Computed values

Crystal  Space group  Theory  Result
NbWMo  Fmm2, no. 42  r²SCAN  calculated band-gap energy (incl. SOC) 0.00 eV
SrCmAtO6  P-31c, no. 163  r²SCAN  distance between the nearest astatine and oxygen atoms 2.01 Å; dNN(Cm–O) 2.34 Å; distance between the nearest strontium and oxygen atoms 2.57 Å
Ti8AlBi2  C2/m  r²SCAN  Vzz at the Al nucleus -0.44 ×10²¹ V/m²; Al-site field-gradient asymmetry parameter 0.48; magnitude of e²qQ/h at the Al site 1.57 MHz; highest ν_NQR(Al) 0.451 MHz; Vzz at the Bi nucleus 16.5 ×10²¹ V/m²; Bi-site field-gradient asymmetry parameter 0.04
HfFe4Al  F-43m, no. 216  r²SCAN  dNN(Fe–Fe) 2.41 Å; distance between the nearest iron and aluminum atoms 2.84 Å; distance between the nearest hafnium and iron atoms 2.84 Å
NaVBr4  P-1, no. 2  r2SCAN+U+rVV10 shifted to the HSE06 gap  n(589 nm) at 45° from the b axis 1.92; RI at 589 nm (vibration direction 33° from a) 2.13; refractive index at 46° from [001] at a wavelength of 589 nm 2.19
Mn2CoNi2PtAl2  P-4m2, no. 115  r²SCAN  unscreened Drude plasma frequency ħω_p 5.78 eV; lowest principal unscreened plasma frequency 5.54 eV; lowest plasmon energy 16.54 eV; solar energy absorption of an opaque layer 43 %; luminous transmittance of a 10 nm thick film 32 %; energy width ΔE of the hyperbolic window 0.00 eV
Y2Cu3Al5  Ibam, no. 72  r²SCAN  unscreened plasma frequency 4.23 eV; rms electron group velocity at EF 5.78 ×10⁵ m/s; resistivity–mean free path product (ρλ) 17.1 ×10⁻¹⁶ Ω m²; minimum plasma frequency 4.01 eV; max. plasma freq. 4.44 eV; figure of merit ρλ along the optimal transport axis 16.3 ×10⁻¹⁶ Ω m²
K(NH3)2NH2  C2221, no. 20  r2SCAN+rVV10  average Bader volume per K atom 19.2 Å3; average Bader volume per N atom 18.5 Å3; average Bader volume per H atom 4.0 Å3